Calculated properties

extra germanium atom in sp² amorphous BN, mean over cells' lowest sites by r2SCAN (remark: not checked against measurements; the glass is a bond-switching model; the guest binds to a flaw of the glass in some cells) => (0/2+) level relative to the valence band maximum 0.58 eV
2H-tungsten disulfide, H interstitial defect, net spin 0 μB at charge +1 and 1 μB at charge 0, in a metastable form at charge +1 by r2SCAN (remark: this method missed its lab check) => (0/+) level relative to the valence band maximum 0.69 eV, (0/+) level's depth below the conduction band minimum 0.40 eV
monoclinic zirconia (space group P2_1/c), Sr at the Zr position, net spin 2 μB at charge +2 and 1 μB at charge +1, in a metastable form at charge +1 by DD-r2SCAN (remark: the same atoms are lower as another defect; the host itself traps this carrier about as well) => (+/2+) level relative to the valence band maximum 0.80 eV, (+/2+) level's depth below the conduction band minimum 5.21 eV
A-lanthanum oxide, In at the La position by HSE06 (remark: r2SCAN misplaces the host's 4f levels; the host's gap may be too narrow) => (2-/0) level relative to the valence band maximum 3.56 eV, (2-/0) level's depth below the conduction band minimum 1.67 eV
wurtzite gallium nitride (space group P6_3mc), complex of a F interstitial defect and Cd at the Ga position, in its lowest form at each charge by DD-r2SCAN (remark: the spin is unsure; not checked against measurements) => (-/0) level relative to the valence band maximum 0.90 eV, pressure dependence of the (0/-1) level above EV, d(ET − EV)/dP -17 meV/GPa, pressure coefficient of the energy separation from the (0/-1) level up to the CBM 55 meV/GPa
wurtzite AlN (space group P63mc), Ga on Al's site next to a vacancy of N, net spin 0 μB at charge +1 and 1 μB at charge 0 by HSE06 => (0/+) level relative to the valence band maximum 4.07 eV, (0/+) level's depth below the conduction band minimum 1.53 eV
cubic gallium phosphide, Ta at the Ga position, in its lowest form at each charge by r2SCAN (remark: the spin is unsure; not checked against measurements) => (-/0) level relative to the valence band maximum 1.81 eV, pressure dependence of the (0/-1) level above EV, d(ET − EV)/dP -9 meV/GPa, pressure coefficient of the energy separation from the (0/-1) level up to the CBM -10 meV/GPa
ordered Hf0.5Zr0.5O2 (space group Cmmm), Li at the Zr position by HSE06 (remark: the host's gap may be too narrow) => (2+/3+) level relative to the valence band maximum 0.31 eV, (2+/3+) level's depth below the conduction band minimum 5.05 eV, (+/2+) level relative to the valence band maximum 1.00 eV, (+/2+) level's depth below the conduction band minimum 4.36 eV, (3-/+) level relative to the valence band maximum 1.22 eV, (3-/+) level's depth below the conduction band minimum 4.14 eV